Formula; Symmetry; Case; Method; Remark; γ_surf [J/m^2]
Au₃AgIn (112̄0) surface; No. 156; film thickness 9.2 Å; PBE+D4; doubtful: it includes the strain energy of another functional's geometry; 1.00
CuPt-ordered InGaSb2; R3m; (11-20) surface, 6.8 Å film; MACE-MPA-0+D3(BJ) (machine-learned potential); -; 0.59
Al₃N₂As (1 0 0) surface; No. 44; film thickness 8.2 Å; GGA-PBEsol; doubtful: it includes the strain energy of another functional's geometry; 1.08
anti-CdI2-type Ti2O; P-3m1; (10-10) surface, 15.3 Å film; GGA-PBEsol; -; 2.89
TiW₂ (1 0 0) surface; No. 69; film thickness 7.9 Å; GGA-PBEsol; doubtful: it includes the strain energy of another functional's geometry; 3.34
B₄N₃P (0 1 0) surface; No. 8; film thickness 4.1 Å; DFT-LDA; doubtful: it includes the strain energy of another functional's geometry; 1.45
rutile tin(IV) oxide (0 0 1) surface; -; film thickness 8.1 Å; r²SCAN; doubtful: it includes the strain energy of another functional's geometry; 2.26
phi-AgIn₂ (1 0 1) surface; -; film thickness 11.1 Å; PET-MAD-S 1.6 (machine-learned potential); -; 0.56
ThSbTe (1 0 0) surface; No. 129; film thickness 10.9 Å; GGA-PBEsol; -; 0.91
Pb₂SSe (112̄0) surface; No. 166; film thickness 8.5 Å; DFT-LDA; doubtful: it includes the strain energy of another functional's geometry; 0.45
Pt2Mo-type VNi₂ (0 0 1) surface; -; film thickness 11.3 Å; GGA-PBE; doubtful: it includes the strain energy of another functional's geometry; 2.95
Mn; Fm-3m; (001) surface, 13.8 Å film; GGA-PBE; doubtful: it includes the strain energy of another functional's geometry; 3.28